## free-standing (001) slab of polar orthorhombic (Pca21) HfO₂ with 6 cation layers, polar axis c, 1×2 cell, with 2 × (OH⁻ added on the positive face and H⁺ added on the negative face), doped with 1 Nb for Hf and 1 N for O per 52 Å² cell, dopants in the outermost cation layer at the polarization's positive face
one-shot HSE06 on r2SCAN+rVV10 orbitals and geometries results
remark: not checked against measurements; includes a lasting rearrangement of the host
solution energy (taking up monoclinic NbON and giving off monoclinic HfO2): -0.650 eV per Nb